Calculations on a random solid solution of Ir<sub>0.75</sub>Rh<sub>0.25</sub>Ge (space group Pnma, #62) with r²SCAN yield a mixing energy of -4.2 meV per atom, an alloy interaction parameter of -0.045 eV per shared site, a crystallographic density D<sub>x</sub> of 12.98 g/cc and a relative volume of mixing ΔV<sub>mix</sub>/V<sub>Vegard</sub> of 0.0 %.
Calculations on a random solid solution of V<sub>0.5</sub>Ti<sub>0.5</sub>O<sub>2</sub> (space group Pnma, #62) with r2SCAN+U yield a mixing energy of 1.2 meV per atom, an alloy interaction parameter of 0.014 eV per shared site, a net spin magnetic moment per atom of 0.17 μB per atom, a crystallographic density D<sub>x</sub> of 4.07 g/cc and a relative volume of mixing ΔV<sub>mix</sub>/V<sub>Vegard</sub> of 0.3 %.
Calculations on a random solid solution of V<sub>3</sub>Si<sub>0.75</sub>Ir<sub>0.25</sub> (space group Pm-3n, #223) with r²SCAN yield a mixing energy of 0.2 meV per atom, an alloy interaction parameter of 0.004 eV per shared site, a net spin magnetic moment per atom of 0.00 μB per atom, a crystallographic density D<sub>x</sub> of 7.12 g/cc and a relative volume of mixing ΔV<sub>mix</sub>/V<sub>Vegard</sub> of -0.1 %.
Calculations on a random solid solution of Ga<sub>0.867</sub>Mo<sub>0.133</sub>As (space group F-43m, #216) with r²SCAN yield a mixing energy of 48.0 meV per atom, an alloy interaction parameter of 0.831 eV per shared site, a net spin magnetic moment per atom of 0.20 μB per atom, a crystallographic density D<sub>x</sub> of 5.34 g/cc and a relative volume of mixing ΔV<sub>mix</sub>/V<sub>Vegard</sub> of 1.0 %.
With r²SCAN, we obtain for a random solid solution of (Sc<sub>0.125</sub>Gd<sub>0.875</sub>)<sub>2</sub>O<sub>3</sub> (space group Ia-3, #206) a mixing energy of 18.1 meV per atom, an alloy interaction parameter of 0.413 eV per shared site, a net spin magnetic moment per atom of 0.00 μB per atom, a crystallographic density D<sub>x</sub> of 7.29 g/cc and a relative volume of mixing ΔV<sub>mix</sub>/V<sub>Vegard</sub> of 0.0 %.
Calculations on a random solid solution of (Ag<sub>0.2335</sub>Cu<sub>0.7665</sub>)<sub>2</sub>ZnSnS<sub>4</sub> (space group I-42m, #121) with r²SCAN yield a mixing energy of 5.7 meV per atom, an alloy interaction parameter of 0.128 eV per shared site, a crystallographic density D<sub>x</sub> of 4.66 g/cc and a relative volume of mixing ΔV<sub>mix</sub>/V<sub>Vegard</sub> of -0.2 %.
Calculations on a random solid solution of Ca<sub>0.75</sub>Ba<sub>0.25</sub>F<sub>2</sub> (space group Pnma, #62) with r²SCAN yield a mixing energy of 33.9 meV per atom, an alloy interaction parameter of 0.542 eV per shared site, a crystallographic density D<sub>x</sub> of 4.10 g/cc and a relative volume of mixing ΔV<sub>mix</sub>/V<sub>Vegard</sub> of 2.1 %.
Calculations on a random solid solution of AgIn<sub>0.65</sub>Ga<sub>0.35</sub>Te<sub>2</sub> (space group I-42d, #122) with r2SCAN+rVV10 yield a mixing energy of 2.7 meV per atom, an alloy interaction parameter of 0.047 eV per shared site, a crystallographic density D<sub>x</sub> of 5.95 g/cc and a relative volume of mixing ΔV<sub>mix</sub>/V<sub>Vegard</sub> of 0.0 %.
With r²SCAN, we obtain for a random solid solution of Co<sub>0.233</sub>Ru<sub>0.767</sub>Ga (space group Pm-3m, #221) a mixing energy of 1.4 meV per atom, an alloy interaction parameter of 0.016 eV per shared site, a crystallographic density D<sub>x</sub> of 10.17 g/cc and a relative volume of mixing ΔV<sub>mix</sub>/V<sub>Vegard</sub> of 0.8 %.
Calculations on a random solid solution of TaNb (Nb fraction 0.25) (space group Im-3m, #229) with r²SCAN yield a mixing energy of -1.8 meV per atom, an alloy interaction parameter of -0.010 eV per shared site, a crystallographic density D<sub>x</sub> of 14.62 g/cc and a relative volume of mixing ΔV<sub>mix</sub>/V<sub>Vegard</sub> of 0.1 %.
Calculations on a random solid solution of (Y<sub>0.75</sub>Ca<sub>0.25</sub>)<sub>2</sub>Ru<sub>2</sub>O<sub>7</sub> (space group Fd-3m, #227) with r²SCAN yield a mixing energy of -17.8 meV per atom, an alloy interaction parameter of -0.522 eV per shared site, a crystallographic density D<sub>x</sub> of 5.92 g/cc and a relative volume of mixing ΔV<sub>mix</sub>/V<sub>Vegard</sub> of 0.0 %.
Calculations on a random solid solution of V<sub>1.5</sub>Cr<sub>1.5</sub>S<sub>4</sub> (space group C2/m, #12) with r²SCAN yield a mixing energy of 10.5 meV per atom, an alloy interaction parameter of 0.098 eV per shared site, a net spin magnetic moment per atom of 0.00 μB per atom, a crystallographic density D<sub>x</sub> of 4.04 g/cc and a relative volume of mixing ΔV<sub>mix</sub>/V<sub>Vegard</sub> of -0.5 %.
With r2SCAN+rVV10, we obtain for a random solid solution of CdGeAsP (space group I-42d, #122) a mixing energy of 4.4 meV per atom, an alloy interaction parameter of 0.035 eV per shared site, a crystallographic density D<sub>x</sub> of 5.13 g/cc and a relative volume of mixing ΔV<sub>mix</sub>/V<sub>Vegard</sub> of -0.1 %.
With r2SCAN+rVV10, we obtain for a random solid solution of Zr<sub>0.926</sub>Te<sub>0.074</sub>Se<sub>2</sub> (space group P-3m1, #164) a mixing energy of 4.1 meV per atom, an alloy interaction parameter of 0.181 eV per shared site, a crystallographic density D<sub>x</sub> of 5.40 g/cc and a relative volume of mixing ΔV<sub>mix</sub>/V<sub>Vegard</sub> of 0.3 %.
Calculations on a random solid solution of Pb<sub>0.886</sub>Ge<sub>0.114</sub>Te (space group Fm-3m, #225) with r2SCAN+rVV10 yield a mixing energy of 10.9 meV per atom, an alloy interaction parameter of 0.216 eV per shared site, a crystallographic density D<sub>x</sub> of 7.89 g/cc and a relative volume of mixing ΔV<sub>mix</sub>/V<sub>Vegard</sub> of 1.2 %.
Calculations on a random solid solution of Pd<sub>0.254</sub>Ag<sub>0.746</sub> (space group Fm-3m, #225) with r²SCAN yield a mixing energy of -60.0 meV per atom, an alloy interaction parameter of -0.317 eV per shared site, a net spin magnetic moment per atom of 0.00 μB per atom, a crystallographic density D<sub>x</sub> of 10.76 g/cc and a relative volume of mixing ΔV<sub>mix</sub>/V<sub>Vegard</sub> of -0.6 %.
With r²SCAN, we obtain for a random alloy of Fe0.233Nb0.767B (space group Cmcm) a mixing energy of 97.1 meV per atom, an alloy interaction parameter of 1.086 eV per shared site, a net spin magnetic moment per atom of 0.30 μB per atom, a crystallographic density D<sub>x</sub> of 7.27 g/cc and a relative volume of mixing ΔV<sub>mix</sub>/V<sub>Vegard</sub> of 2.8 %.
Calculations on a random alloy of Cu0.25Ag0.75InTe2 (space group I-42d) with r2SCAN+rVV10 yield a mixing energy of 3.0 meV per atom, an alloy interaction parameter of 0.063 eV per shared site, a crystallographic density D<sub>x</sub> of 5.97 g/cc and a relative volume of mixing ΔV<sub>mix</sub>/V<sub>Vegard</sub> of -0.1 %.
Calculations on a random solid solution of W<sub>2.5</sub>V<sub>2.5</sub>Si<sub>3</sub> (space group I4/mcm, #140) with r²SCAN yield a mixing energy of -40.8 meV per atom, an alloy interaction parameter of -0.261 eV per shared site, a crystallographic density D<sub>x</sub> of 10.27 g/cc and a relative volume of mixing ΔV<sub>mix</sub>/V<sub>Vegard</sub> of 0.2 %.
Calculations on a random solid solution of ZnGe<sub>0.5</sub>Si<sub>0.5</sub>As<sub>2</sub> (space group I-42d, #122) with r²SCAN yield a mixing energy of 1.0 meV per atom, an alloy interaction parameter of 0.015 eV per shared site, a crystallographic density D<sub>x</sub> of 5.01 g/cc and a relative volume of mixing ΔV<sub>mix</sub>/V<sub>Vegard</sub> of 0.0 %.
Calculations on a random alloy of Mn0.5Ga0.5Ni (space group Pm-3m) with r²SCAN (remark: The cell didn't keep the structure that is given, since it was strained by 7%, so its values are those of a distorted form) yield a mixing energy of -13.2 meV per atom, an alloy interaction parameter of -0.106 eV per shared site, a net spin magnetic moment per atom of 1.22 μB per atom, a crystallographic density D<sub>x</sub> of 8.29 g/cc and a relative volume of mixing ΔV<sub>mix</sub>/V<sub>Vegard</sub> of 0.2 %.
Calculations on a random solid solution of ZrTiN (Zr fraction 0.5) (space group Fm-3m, #225) with r²SCAN yield a mixing energy of 59.4 meV per atom, an alloy interaction parameter of 0.475 eV per shared site, a crystallographic density D<sub>x</sub> of 6.39 g/cc and a relative volume of mixing ΔV<sub>mix</sub>/V<sub>Vegard</sub> of 1.3 %.
With r²SCAN, we obtain for a random solid solution of Zr<sub>0.743</sub>Po<sub>0.257</sub>O<sub>2</sub> (space group Fm-3m, #225) (remark: The cell didn't keep the structure that is given, since its atoms lie 0.38 Å (rms) from their sites, so its values are those of a distorted form) a mixing energy of 0.2 meV per atom, an alloy interaction parameter of 0.004 eV per shared site, a crystallographic density D<sub>x</sub> of 7.02 g/cc and a relative volume of mixing ΔV<sub>mix</sub>/V<sub>Vegard</sub> of 4.3 %.
Calculations on a random solid solution of Lu<sub>0.125</sub>Gd<sub>0.875</sub>TaO<sub>4</sub> (space group P2/c, #13) with r²SCAN yield a mixing energy of 1.4 meV per atom, an alloy interaction parameter of 0.075 eV per shared site, a net spin magnetic moment per atom of 0.00 μB per atom, a crystallographic density D<sub>x</sub> of 8.93 g/cc and a relative volume of mixing ΔV<sub>mix</sub>/V<sub>Vegard</sub> of 0.0 %.